Simulation summary

tetragonal SrEuTiO4 (space group I4mm) by DFT (r2SCAN) -> O 2p orbital occupancy per atom 5.0, centre of gravity of the occupied O 2p states with respect to the top of the valence band -4.76 eV
orthorhombic Cs2CuVSe4 (space group Fddd) by r2SCAN+rVV10 -> Cs 5p orbital occupancy per atom 6.0, centre of gravity of the occupied Cs 5p states with respect to the top of the valence band -8.23 eV, Cu 3d orbital occupancy per atom 9.6, centre of gravity of the occupied Cu 3d states with respect to the top of the valence band -2.16 eV, V 3d orbital occupancy per atom 3.8, centre of gravity of the occupied V 3d states with respect to the top of the valence band -2.33 eV
tetragonal RbNi4As3 (space group P4/mmm) by DFT (r2SCAN) -> Rb 4p orbital occupancy per atom 6.0, occupied Rb 4p band centre relative to E_F -12.19 eV, Ni 3d orbital occupancy per atom 8.8, occupied Ni 3d band centre relative to E_F -2.24 eV, As 4s orbital occupancy per atom 1.7, occupied As 4s band centre relative to E_F -11.69 eV
tetragonal Ti2Al3 (space group P4/m) by DFT (r2SCAN) -> Ti 3d orbital occupancy per atom 3.0, occupied Ti 3d band centre relative to E_F -1.47 eV, Al 3p orbital occupancy per atom 2.3, occupied Al 3p band centre relative to E_F -3.31 eV